Simulation summary

* CaLa2Pt2(101) in P4/mbm, 14.4 Å film: r2SCAN+SOC (remark: doubtful: it includes the strain energy of another functional's geometry) surface energy 1.04 J/m2
* Co2Pd3Ni4(110) in C2/m, 10.2 Å film: r2SCAN+rVV10 net magnetic moment 0.91 μB/atom
* Hf2Se3Te in Cm, v(Hf)⁰ (next to 6 Se), 36-atom cell, from the pure elements: LDA (remark: doubtful: it includes the strain energy of another functional's geometry) formation energy 6.07 eV
* Bi2Ge3O9 in P6_3/m, C(Ge), 1 in 6: HSE06 lattice constant c 9.784 Å, mean distance from the doped site to its 4 nearest neighbours 1.396 Å, change in volume per atom -5.147 %
* TiTaGe in P31m, Zr substituting for Ti, 1 in 9: r2SCAN+SOC substitution energy 0.67 eV
* Y3Au2Al3 in P-62m, Pt substituting for Au, 25% Pt: r2SCAN lattice constant a 7.154 Å, lattice constant c 4.010 Å, mean distance from the doped site to its 9 nearest neighbours 2.885 Å, change in volume per atom -0.926 %
* MoPt8 in I4/mmm: r2SCAN density of states within about 0.2 eV of the Fermi level 0.952 states/eV per atom
* NiTi2O5 in Cmcm: rigid-ion Morse (force field) (remark: doubtful: it relaxed to a cell whose proportions differ from the given one's by over 8%) lowest optical phonon at the zone centre (negative if imaginary) 96.06 cm⁻¹
* TlMnCl3(001) in Pnma, 21.7 Å film: r2SCAN+rVV10 net magnetic moment 1.00 μB/atom
* Zr6In2N in Fm-3m, (111) surface, 10.3 Å film: PBEsol density of states within about 0.2 eV of the Fermi level 1.402 states/eV per atom
* Ta2W3Mo2 in C2/m: MS-B86bl density of states within about 0.4 eV of the Fermi level 0.478 states/eV per atom
* ScCoTiSi2(010) in C2/m, 7.7 Å film: r2SCAN+rVV10 density of states within about 0.2 eV of the Fermi level 0.884 states/eV per atom